DFT results

Calculations on the reaction OH* + CF3COOH → O2CCF3* + H2O on methylated amorphous SiO2 (a model of SiOCH), with 2.8 Si-CH3 and 1.4 OH per nm² (1.45 nm² cell, gas at 10 Pa) with transition-state theory on ωB97M-V//r²SCAN+rVV10 (remark: not checked against measurements; one patch of a glass that a learned potential made; the slab may have a lower form) yield a k_B T² d ln k_des/dT for the gaseous product at 250 °C of 0.26 eV and a log10 of the first-order rate constant for desorption of the gaseous product in s⁻¹ at 250 °C of 12.3.